Computed values

r2SCAN predicts that AgGa₂S₄ (space group P-42m, #111) has an interband ε2 (3 eV) of 0.27 and an interband ε2 (5 eV) of 4.6. r²SCAN+rVV10 predicts that Y8Bi3AsTe4 (space group R-3m) has an interband ε2 (0.5 eV) of 12, an interband ε2 (0.75 eV) of 7.6, an interband ε2 (1 eV) of 3.8, an interband ε2 (1.25 eV) of 2.7, an interband ε2 (1.5 eV) of 3.6 and an interband ε2 (2 eV) of 5.5. r2SCAN predicts that Ta₂VMn (space group P4/mmm, #123) has an interband ε2 (3 eV) of 21 and an interband ε2 (5 eV) of 16. r2SCAN gives Sc₂MgAl (space group P4/mmm, #123) an interband ε2 (0.5 eV) of 4.8, an interband ε2 (0.75 eV) of 8.2, an interband ε2 (1 eV) of 15, an interband ε2 (1.25 eV) of 25, an interband ε2 (1.5 eV) of 30 and an interband ε2 (2 eV) of 23. r2SCAN gives SrLa₂YCo (space group P4/mmm, #123) an interband ε2 (3 eV) of 11 and an interband ε2 (5 eV) of 3.1. r2SCAN predicts that Sr₂Ir₂ZnGa (space group Ibam, #72) has an interband ε2 (0.5 eV) of 53, an interband ε2 (0.75 eV) of 43, an interband ε2 (1 eV) of 23, an interband ε2 (1.25 eV) of 17, an interband ε2 (1.5 eV) of 22 and an interband ε2 (2 eV) of 18. r2SCAN predicts that LiRhGa2 (space group Fm-3m) has an interband ε2 (0.5 eV) of 37, an interband ε2 (0.75 eV) of 20, an interband ε2 (1 eV) of 8.8, an interband ε2 (1.25 eV) of 4.8, an interband ε2 (1.5 eV) of 3.8 and an interband ε2 (2 eV) of 5.1. r2SCAN predicts that LaSc₄Au₅ (space group P4/mmm, #123) has an interband ε2 (0.5 eV) of 106, an interband ε2 (0.75 eV) of 49, an interband ε2 (1 eV) of 21, an interband ε2 (1.25 eV) of 12, an interband ε2 (1.5 eV) of 9.0 and an interband ε2 (2 eV) of 8.5. r2SCAN gives Y3Ru2Zn4 (space group C2/m) an interband ε2 (0.5 eV) of 52, an interband ε2 (0.75 eV) of 48, an interband ε2 (1 eV) of 37, an interband ε2 (1.25 eV) of 34, an interband ε2 (1.5 eV) of 27 and an interband ε2 (2 eV) of 21. r2SCAN gives Y2AgO2 (space group I4/mmm) an interband ε2 (0.5 eV) of 13, an interband ε2 (0.75 eV) of 9.2, an interband ε2 (1 eV) of 3.5, an interband ε2 (1.25 eV) of 1.8, an interband ε2 (1.5 eV) of 2.1 and an interband ε2 (2 eV) of 2.0. r2SCAN predicts that Pd₂PtSi (space group Fmmm, #69) has an interband ε2 (3 eV) of 14 and an interband ε2 (5 eV) of 7.5. r²SCAN+rVV10 gives BaIrAs (space group P2₁3, #198) an interband ε2 (0.5 eV) of 20, an interband ε2 (0.75 eV) of 19, an interband ε2 (1 eV) of 20, an interband ε2 (1.25 eV) of 20, an interband ε2 (1.5 eV) of 16 and an interband ε2 (2 eV) of 12. r2SCAN predicts that Hf4SbAsP2 (space group P-6m2) has an interband ε2 (3 eV) of 13 and an interband ε2 (5 eV) of 9.4. r2SCAN gives Hf₄C₂PS (space group P-6m2, #187) an interband ε2 (3 eV) of 15 and an interband ε2 (5 eV) of 8.8. r2SCAN predicts that MgHfSn2 (space group R-3m) has an interband ε2 (0.5 eV) of 14, an interband ε2 (0.75 eV) of 17, an interband ε2 (1 eV) of 13, an interband ε2 (1.25 eV) of 21, an interband ε2 (1.5 eV) of 30 and an interband ε2 (2 eV) of 34. r²SCAN+rVV10 gives Ta10SeS3 (space group P4mm) an interband ε2 (3 eV) of 12 and an interband ε2 (5 eV) of 13. r2SCAN gives CaPdAs (space group P-6m2) an interband ε2 (3 eV) of 12 and an interband ε2 (5 eV) of 6.2. r2SCAN gives Zr3GeCN (space group P-3m1) an interband ε2 (3 eV) of 11 and an interband ε2 (5 eV) of 7.8. r2SCAN predicts that face-centered cubic Pt has an interband ε2 (3 eV) of 10 and an interband ε2 (5 eV) of 4.3. r2SCAN gives Fe3Co (space group P2/m) an interband ε2 (0.5 eV) of 35, an interband ε2 (0.75 eV) of 37, an interband ε2 (1 eV) of 28, an interband ε2 (1.25 eV) of 23, an interband ε2 (1.5 eV) of 21 and an interband ε2 (2 eV) of 18. r2SCAN predicts that LaRhSi2 (space group R-3m) has an interband ε2 (0.5 eV) of 51, an interband ε2 (0.75 eV) of 38, an interband ε2 (1 eV) of 30, an interband ε2 (1.25 eV) of 20, an interband ε2 (1.5 eV) of 13 and an interband ε2 (2 eV) of 11. r2SCAN gives Ca₂Rh₃Si (space group R-3m, #166) an interband ε2 (3 eV) of 9.1 and an interband ε2 (5 eV) of 6.9. r2SCAN gives LaRuGa (space group P4/nmm, #129) an interband ε2 (0.5 eV) of 42, an interband ε2 (0.75 eV) of 31, an interband ε2 (1 eV) of 22, an interband ε2 (1.25 eV) of 24, an interband ε2 (1.5 eV) of 22 and an interband ε2 (2 eV) of 24. r2SCAN gives D019 WIr3 (space group P63/mmc) an interband ε2 (0.5 eV) of 45, an interband ε2 (0.75 eV) of 45, an interband ε2 (1 eV) of 38, an interband ε2 (1.25 eV) of 33, an interband ε2 (1.5 eV) of 29 and an interband ε2 (2 eV) of 29. r2SCAN predicts that Zr₂Ru₃In (space group P4/mmm, #123) has an interband ε2 (3 eV) of 23 and an interband ε2 (5 eV) of 13. r2SCAN gives Nb₂AuAl₃ (space group P6₃/mmc, #194) an interband ε2 (3 eV) of 14 and an interband ε2 (5 eV) of 10. r2SCAN gives CaYPd₄In₂ (space group P-6m2, #187) an interband ε2 (0.5 eV) of 92, an interband ε2 (0.75 eV) of 35, an interband ε2 (1 eV) of 15, an interband ε2 (1.25 eV) of 10, an interband ε2 (1.5 eV) of 11 and an interband ε2 (2 eV) of 7.7. r²SCAN+rVV10 predicts that Y₄AsTe₃ (space group I4/mmm, #139) has an interband ε2 (0.5 eV) of 31, an interband ε2 (0.75 eV) of 29, an interband ε2 (1 eV) of 7.2, an interband ε2 (1.25 eV) of 3.1, an interband ε2 (1.5 eV) of 2.3 and an interband ε2 (2 eV) of 1.9. r2SCAN gives Ba₂InSi (space group Amm2, #38) an interband ε2 (3 eV) of 11 and an interband ε2 (5 eV) of 5.5. r2SCAN predicts that Zn2Ga5Sn (space group Immm) has an interband ε2 (0.5 eV) of 215, an interband ε2 (0.75 eV) of 143, an interband ε2 (1 eV) of 101, an interband ε2 (1.25 eV) of 73, an interband ε2 (1.5 eV) of 56 and an interband ε2 (2 eV) of 28. r2SCAN gives B19 WIr an interband ε2 (3 eV) of 30 and an interband ε2 (5 eV) of 19. r2SCAN gives Pd₂PtTe₂ (space group Ibam, #72) an interband ε2 (3 eV) of 10 and an interband ε2 (5 eV) of 6.3.